compound & case & theory & remark & ¹⁷O quadrupolar coupling constant C_Q [MHz] \\
\hline
amorphous InGaZnO4 & O atom (bonded to 1 In, 2 Ga and 2 Zn; 3.04 Å from the defect) at interstitial H (charge -1; as H on metal; nearest metals Zn at 1.7 Å, Ga at 1.9 Å, In at 3.0 Å, In at 3.3 Å and Zn at 3.4 Å) & HSE06 on r2SCAN geometries & such values missed their lab check; a learned potential made the glass; usually not the lowest form at this charge & 2.43 \\